Simulation summary

With r2SCAN meta-GGA, we obtain for a Zn atom (with a share of the trapped electrons; neighbours O at 1.96, 1.97 and 2.18 Å; nearest metal Zn at 2.51 Å; 1.55 Å from the defect) at an O vacancy with one H 2.1 Å away (charge -1; as H on metal; the missing O was bonded to 1 In and 3 Zn; the metals nearest to the vacant site are Zn at 1.6 Å, Zn at 1.9 Å, In at 2.0 Å, Zn at 2.7 Å and Zn at 3.3 Å) in amorphous In-Ga-Zn oxide (In:Ga:Zn = 3:1:1) (remark: a learned potential made the glass; it may ionize in a larger cell; metals trap two of the electrons, and in HSE06 such forms are almost never as stable as charge +1) an excess s-electron population in the atomic sphere over that of the same atom in the absence of the defect of 0.10.
With r2SCAN meta-GGA, we obtain for a Ga atom (with a share of the trapped electrons; neighbours O at 1.89, 1.91 and 2.01 Å; nearest metal Ga at 2.60 Å; 1.58 Å from the defect) at an O vacancy with one H 2.1 Å away (charge -1; as H on metal; the missing O was bonded to 1 In and 2 Ga; the metals nearest to the vacant site are Ga at 1.6 Å, Ga at 1.6 Å, In at 2.3 Å, Ga at 3.5 Å and Ga at 3.8 Å) in amorphous multicomponent oxide with In, Ga and Zn cations in a mole ratio of 2:3:1 (remark: a learned potential made the glass; metals trap two of the electrons, and in HSE06 such forms are almost never as stable as charge +1) an excess s-electron population in the atomic sphere over that of the same atom in the absence of the defect of 0.10.
Calculations on a Zn atom (with a share of the trapped electrons; neighbours O at 1.93 and 1.97 Å; nearest metal Zn at 2.37 Å; 1.53 Å from the defect) at an O vacancy with one H 3.2 Å away (charge -1; as H on metal; the missing O was bonded to 4 Zn; the metals nearest to the vacant site are Zn at 1.5 Å, Zn at 1.6 Å, Zn at 2.0 Å, Zn at 2.7 Å and Zn at 3.2 Å) in indium zinc oxide (amorphous, 1 In per 3 Zn) with r2SCAN meta-GGA (remark: a learned potential made the glass; it may ionize in a larger cell; metals trap two of the electrons, and in HSE06 such forms are almost never as stable as charge +1) yield an excess s-electron population in the atomic sphere over that of the same atom in the absence of the defect of 0.12.
Calculations on a Ga atom (with a share of the trapped electrons; neighbours O at 1.88, 1.94 and 1.96 Å; nearest metal Ga at 2.59 Å; 1.41 Å from the defect) at an O vacancy (charge 0; the missing O was bonded to 3 Ga and 1 Zn; nearest metals Ga at 1.4 Å, Ga at 1.8 Å, Ga at 2.4 Å, Zn at 2.5 Å and Ga at 3.7 Å) in amorphous multicomponent oxide with In, Ga and Zn cations in a mole ratio of 1:4:1 with r2SCAN meta-GGA (remark: a learned potential made the glass) yield an excess s-electron population in the atomic sphere over that of the same atom in the absence of the defect of 0.10.
With r2SCAN meta-GGA, we obtain for an In atom (with a share of the trapped electrons; neighbours O at 2.15, 2.16, 2.21, 2.29 and 2.50 Å; nearest metal In at 3.01 Å; 2.0 Å from the defect) at an O vacancy (charge 0; the missing O was bonded to 3 In and 1 Ga; nearest metals In at 2.0 Å, In at 2.1 Å, In at 2.1 Å, Ga at 2.3 Å and Ga at 4.0 Å) in indium gallium oxide (amorphous, 2 In per 1 Ga) (remark: a learned potential made the glass; it may ionize in a larger cell) an excess s-electron population in the atomic sphere over that of the same atom in the absence of the defect of 0.10.
Calculations on a Ga atom (with a share of the trapped electrons; neighbours O at 1.87, 1.89 and 1.91 Å; nearest metal In at 2.74 Å; 1.62 Å from the defect) at an O vacancy (charge 0; the missing O was bonded to 1 In and 2 Ga; nearest metals Ga at 1.6 Å, Ga at 2.1 Å, In at 2.2 Å, Ga at 3.0 Å and Ga at 3.3 Å) in indium gallium oxide (amorphous, 1 In per 5 Ga) with r2SCAN meta-GGA (remark: a learned potential made the glass) yield an excess s-electron population in the atomic sphere over that of the same atom in the absence of the defect of 0.14.
Calculations on a Ga atom (with a share of the trapped electrons; neighbours O at 1.94, 1.97 and 2.06 Å; nearest metal Zn at 2.44 Å; 3.0 Å from the defect) at interstitial H (charge -1; as a hydroxyl; nearest metals Ga at 2.4 Å, Zn at 2.7 Å, Ga at 2.7 Å, Ga at 3.0 Å and Zn at 3.1 Å) in amorphous Ga-Zn oxide (Ga:Zn = 2:1) with r2SCAN meta-GGA (remark: a learned potential made the glass; metals trap two of the electrons) yield an excess s-electron population in the atomic sphere over that of the same atom in the absence of the defect of 0.19.